[r2SCAN meta-GGA] monoclinic SnGaPt6Ba2 in C2/m: Ba 5p PDOS per atom integrated over occupied states = 6.0, E_F-referenced center of mass of the occupied Ba 5p partial DOS = -13.19 eV, Pt 5d PDOS per atom integrated over occupied states = 9.2, E_F-referenced center of mass of the occupied Pt 5d partial DOS = -2.89 eV, Ga 4s PDOS per atom integrated over occupied states = 1.3, E_F-referenced center of mass of the occupied Ga 4s partial DOS = -6.98 eV
[r2SCAN meta-GGA] AgCo5Se8 in Cm: Ag 4d PDOS per atom integrated over occupied states = 9.8, E_F-referenced center of mass of the occupied Ag 4d partial DOS = -3.93 eV, Co 3d PDOS per atom integrated over occupied states = 7.7, E_F-referenced center of mass of the occupied Co 3d partial DOS = -1.98 eV, Se 4p PDOS per atom integrated over occupied states = 4.4, E_F-referenced center of mass of the occupied Se 4p partial DOS = -3.85 eV
[r2SCAN meta-GGA] orthorhombic CuRhCo2Zr8 in C222: Zr 4d PDOS per atom integrated over occupied states = 3.1, E_F-referenced center of mass of the occupied Zr 4d partial DOS = -1.61 eV, Co 3d PDOS per atom integrated over occupied states = 7.9, E_F-referenced center of mass of the occupied Co 3d partial DOS = -2.00 eV, Rh 4d PDOS per atom integrated over occupied states = 8.3, E_F-referenced center of mass of the occupied Rh 4d partial DOS = -3.28 eV
[r2SCAN meta-GGA] tetragonal RuNiScP2 in I-4m2: P 3p PDOS per atom integrated over occupied states = 3.6, E_F-referenced center of mass of the occupied P 3p partial DOS = -5.81 eV
[r²SCAN+rVV10] rhombohedral Sb2SiTe4 in R-3m: Sb 5s PDOS per atom integrated over occupied states = 1.9, antimony 5s band centre (filled states only, valence band top at zero) = -9.38 eV, Sb 5p PDOS per atom integrated over occupied states = 2.8, antimony 5p band centre (filled states only, valence band top at zero) = -4.29 eV, Si 3p PDOS per atom integrated over occupied states = 2.2, Te 5s PDOS per atom integrated over occupied states = 1.8
[r2SCAN meta-GGA] orthorhombic ordered LaGe0.25Si0.75 in Pmm2: Ge 4p PDOS per atom integrated over occupied states = 2.8, E_F-referenced center of mass of the occupied Ge 4p partial DOS = -2.71 eV, Si 3p PDOS per atom integrated over occupied states = 2.8, E_F-referenced center of mass of the occupied Si 3p partial DOS = -2.68 eV
[r²SCAN+rVV10] triclinic BiRbH2F8 in P-1: Rb 4p PDOS per atom integrated over occupied states = 6.0, rubidium 4p band centre (filled states only, valence band top at zero) = -6.18 eV, Bi 6s PDOS per atom integrated over occupied states = 0.9, bismuth 6s band centre (filled states only, valence band top at zero) = -7.62 eV, Bi 6p PDOS per atom integrated over occupied states = 0.8, bismuth 6p band centre (filled states only, valence band top at zero) = -3.09 eV
[r²SCAN+rVV10] monoclinic WBa5N5 in C2/m: Ba 5p PDOS per atom integrated over occupied states = 6.0, barium 5p band centre (filled states only, valence band top at zero) = -13.33 eV, W 5d PDOS per atom integrated over occupied states = 3.6, tungsten 5d band centre (filled states only, valence band top at zero) = -4.36 eV, N 2p PDOS per atom integrated over occupied states = 4.4, nitrogen 2p band centre (filled states only, valence band top at zero) = -2.64 eV
[r2SCAN meta-GGA] orthorhombic NiHf3P2 in Pnma: Hf 5d PDOS per atom integrated over occupied states = 3.2, E_F-referenced center of mass of the occupied Hf 5d partial DOS = -2.74 eV, Ni 3d PDOS per atom integrated over occupied states = 8.8, E_F-referenced center of mass of the occupied Ni 3d partial DOS = -2.86 eV, P 3p PDOS per atom integrated over occupied states = 3.7, E_F-referenced center of mass of the occupied P 3p partial DOS = -4.82 eV
[r2SCAN meta-GGA] LaMgPt4 in F-43m: La 5d PDOS per atom integrated over occupied states = 2.5, E_F-referenced center of mass of the occupied La 5d partial DOS = -3.13 eV, La 4f PDOS per atom integrated over occupied states = 0.2, E_F-referenced center of mass of the occupied La 4f partial DOS = -2.33 eV, Pt 5d PDOS per atom integrated over occupied states = 9.0, E_F-referenced center of mass of the occupied Pt 5d partial DOS = -3.30 eV
[r²SCAN+rVV10] tetragonal CaSr2AsCl3 in P4/mmm: As 4s PDOS per atom integrated over occupied states = 1.7, arsenic 4s band centre (filled states only, valence band top at zero) = -9.18 eV, As 4p PDOS per atom integrated over occupied states = 5.1, arsenic 4p band centre (filled states only, valence band top at zero) = -1.06 eV, Cl 3p PDOS per atom integrated over occupied states = 5.8, chlorine 3p band centre (filled states only, valence band top at zero) = -4.45 eV
[r2SCAN meta-GGA] La3Tl2Sn5 in Cmmm: La 5d PDOS per atom integrated over occupied states = 2.3, E_F-referenced center of mass of the occupied La 5d partial DOS = -2.24 eV, La 4f PDOS per atom integrated over occupied states = 0.2, E_F-referenced center of mass of the occupied La 4f partial DOS = -1.20 eV, Tl 6s PDOS per atom integrated over occupied states = 1.5, E_F-referenced center of mass of the occupied Tl 6s partial DOS = -6.26 eV
[r2SCAN meta-GGA] rhombohedral Pu3CuNa4S8 in R-3m: Cu 3d PDOS per atom integrated over occupied states = 9.7, E_F-referenced center of mass of the occupied Cu 3d partial DOS = -1.64 eV, Pu 6d PDOS per atom integrated over occupied states = 2.2, Pu 5f PDOS per atom integrated over occupied states = 5.1, E_F-referenced center of mass of the occupied Pu 5f partial DOS = -1.42 eV, S 3p PDOS per atom integrated over occupied states = 4.7
[r2SCAN meta-GGA] TiWB in Fmmm: Ti 3d PDOS per atom integrated over occupied states = 2.9, E_F-referenced center of mass of the occupied Ti 3d partial DOS = -2.00 eV, W 5d PDOS per atom integrated over occupied states = 4.9, E_F-referenced center of mass of the occupied W 5d partial DOS = -2.95 eV, B 2p PDOS per atom integrated over occupied states = 2.6, E_F-referenced center of mass of the occupied B 2p partial DOS = -3.61 eV
[r²SCAN+rVV10] orthorhombic PtFr2P2 in Cmcm: Pt 5d PDOS per atom integrated over occupied states = 9.0, platinum 5d band centre (filled states only, valence band top at zero) = -2.73 eV, P 3p PDOS per atom integrated over occupied states = 3.9, phosphorus 3p band centre (filled states only, valence band top at zero) = -3.00 eV
[r²SCAN+rVV10] C13H10ClNO3S in P-1: N 2p PDOS per atom integrated over occupied states = 3.8, nitrogen 2p band centre (filled states only, valence band top at zero) = -5.39 eV, S 3p PDOS per atom integrated over occupied states = 1.5, sulfur 3p band centre (filled states only, valence band top at zero) = -7.40 eV, Cl 3p PDOS per atom integrated over occupied states = 5.1, chlorine 3p band centre (filled states only, valence band top at zero) = -2.78 eV
[r2SCAN meta-GGA] CaAu4In5 in C2/m: Au 5d PDOS per atom integrated over occupied states = 9.6, E_F-referenced center of mass of the occupied Au 5d partial DOS = -5.03 eV, In 5s PDOS per atom integrated over occupied states = 1.3, E_F-referenced center of mass of the occupied In 5s partial DOS = -5.49 eV, In 5p PDOS per atom integrated over occupied states = 2.1, E_F-referenced center of mass of the occupied In 5p partial DOS = -3.51 eV
[r²SCAN+U] Na3Ni(AsO4)(CO3) in P21/m: Ni 3d PDOS per atom integrated over occupied states = 8.2, nickel 3d band centre (filled states only, valence band top at zero) = -2.28 eV, C 2p PDOS per atom integrated over occupied states = 1.4, carbon 2p band centre (filled states only, valence band top at zero) = -6.14 eV, As 4s PDOS per atom integrated over occupied states = 0.5, arsenic 4s band centre (filled states only, valence band top at zero) = -8.50 eV
[r2SCAN meta-GGA] tetragonal Ga3Cu4RhLa2 in P-4m2: La 5d PDOS per atom integrated over occupied states = 2.2, E_F-referenced center of mass of the occupied La 5d partial DOS = -2.45 eV, La 4f PDOS per atom integrated over occupied states = 0.2, E_F-referenced center of mass of the occupied La 4f partial DOS = -1.76 eV, Rh 4d PDOS per atom integrated over occupied states = 8.5, E_F-referenced center of mass of the occupied Rh 4d partial DOS = -2.10 eV
[r²SCAN+rVV10] triclinic OsCl4F2 in P-1: Os 5d PDOS per atom integrated over occupied states = 5.4, E_F-referenced center of mass of the occupied Os 5d partial DOS = -4.58 eV, Cl 3p PDOS per atom integrated over occupied states = 5.2, E_F-referenced center of mass of the occupied Cl 3p partial DOS = -2.46 eV, F 2p PDOS per atom integrated over occupied states = 5.4, E_F-referenced center of mass of the occupied F 2p partial DOS = -4.29 eV
[r2SCAN meta-GGA] Hf3V2Al6 in Pmmn: Hf 5d PDOS per atom integrated over occupied states = 3.2, E_F-referenced center of mass of the occupied Hf 5d partial DOS = -1.95 eV, V 3d PDOS per atom integrated over occupied states = 3.9, E_F-referenced center of mass of the occupied V 3d partial DOS = -1.39 eV, Al 3p PDOS per atom integrated over occupied states = 2.3, E_F-referenced center of mass of the occupied Al 3p partial DOS = -3.06 eV
[r²SCAN+rVV10] monoclinic C8H5NO6 in C2/c: N 2p PDOS per atom integrated over occupied states = 1.8, nitrogen 2p band centre (filled states only, valence band top at zero) = -7.24 eV
[r²SCAN+U] NaAgNpBr6 in P-31c: Ag 4d PDOS per atom integrated over occupied states = 9.9, silver 4d band centre (filled states only, valence band top at zero) = -1.77 eV, Np 6d PDOS per atom integrated over occupied states = 2.2, Np 5f PDOS per atom integrated over occupied states = 3.8, neptunium 5f band centre (filled states only, valence band top at zero) = -1.29 eV, Br 4p PDOS per atom integrated over occupied states = 5.4
[r2SCAN meta-GGA] hexagonal ScBC in P6_3/mmc: Sc 3d PDOS per atom integrated over occupied states = 2.0, E_F-referenced center of mass of the occupied Sc 3d partial DOS = -3.48 eV, B 2p PDOS per atom integrated over occupied states = 2.4, C 2p PDOS per atom integrated over occupied states = 3.3, E_F-referenced center of mass of the occupied C 2p partial DOS = -6.58 eV
[r2SCAN meta-GGA] monoclinic InAuPd6 in C2/m: Pd 4d PDOS per atom integrated over occupied states = 9.4, E_F-referenced center of mass of the occupied Pd 4d partial DOS = -2.36 eV, Au 5d PDOS per atom integrated over occupied states = 9.7, E_F-referenced center of mass of the occupied Au 5d partial DOS = -4.06 eV, In 5s PDOS per atom integrated over occupied states = 1.1, E_F-referenced center of mass of the occupied In 5s partial DOS = -6.38 eV
[r2SCAN meta-GGA] Heusler SnPd2Yb: Sn 5s PDOS per atom integrated over occupied states = 1.2, E_F-referenced center of mass of the occupied Sn 5s partial DOS = -7.84 eV, Sn 5p PDOS per atom integrated over occupied states = 2.7, E_F-referenced center of mass of the occupied Sn 5p partial DOS = -3.09 eV
[r2SCAN meta-GGA] La2Ni2GaAl in Pm: Ga 4s PDOS per atom integrated over occupied states = 1.2, E_F-referenced center of mass of the occupied Ga 4s partial DOS = -6.29 eV, Ga 4p PDOS per atom integrated over occupied states = 2.2, E_F-referenced center of mass of the occupied Ga 4p partial DOS = -2.43 eV, Al 3p PDOS per atom integrated over occupied states = 2.2, E_F-referenced center of mass of the occupied Al 3p partial DOS = -2.52 eV
[r²SCAN+U] Sr2UMoO6 in P21/c: U 6d PDOS per atom integrated over occupied states = 1.7, uranium 6d band centre (filled states only, valence band top at zero) = -4.55 eV, U 5f PDOS per atom integrated over occupied states = 2.6, uranium 5f band centre (filled states only, valence band top at zero) = -2.05 eV, Mo 4d PDOS per atom integrated over occupied states = 4.1, molybdenum 4d band centre (filled states only, valence band top at zero) = -2.92 eV
[r2SCAN meta-GGA] Pd5Cu2Si in Pbam: Pd 4d PDOS per atom integrated over occupied states = 9.4, E_F-referenced center of mass of the occupied Pd 4d partial DOS = -3.08 eV, Cu 3d PDOS per atom integrated over occupied states = 9.8, E_F-referenced center of mass of the occupied Cu 3d partial DOS = -2.17 eV, Si 3p PDOS per atom integrated over occupied states = 2.6, E_F-referenced center of mass of the occupied Si 3p partial DOS = -4.77 eV
[r2SCAN meta-GGA] cubic InSrBaSbO6 in F-43m: Sb 5s PDOS per atom integrated over occupied states = 0.6, antimony 5s band centre (filled states only, valence band top at zero) = -7.71 eV, Sb 5p PDOS per atom integrated over occupied states = 1.1, antimony 5p band centre (filled states only, valence band top at zero) = -4.36 eV, O 2p PDOS per atom integrated over occupied states = 5.2, oxygen 2p band centre (filled states only, valence band top at zero) = -1.78 eV
[r2SCAN meta-GGA] orthorhombic Sn3CaBa in Cmce: Ba 5p PDOS per atom integrated over occupied states = 6.0, E_F-referenced center of mass of the occupied Ba 5p partial DOS = -14.32 eV, Sn 5s PDOS per atom integrated over occupied states = 1.6, E_F-referenced center of mass of the occupied Sn 5s partial DOS = -7.18 eV, Sn 5p PDOS per atom integrated over occupied states = 3.2, E_F-referenced center of mass of the occupied Sn 5p partial DOS = -2.29 eV
[r2SCAN meta-GGA] tetragonal ScLaSi in I4/mmm: La 5d PDOS per atom integrated over occupied states = 2.2, E_F-referenced center of mass of the occupied La 5d partial DOS = -1.58 eV, La 4f PDOS per atom integrated over occupied states = 0.1, E_F-referenced center of mass of the occupied La 4f partial DOS = -1.24 eV, Sc 3d PDOS per atom integrated over occupied states = 1.7, E_F-referenced center of mass of the occupied Sc 3d partial DOS = -1.45 eV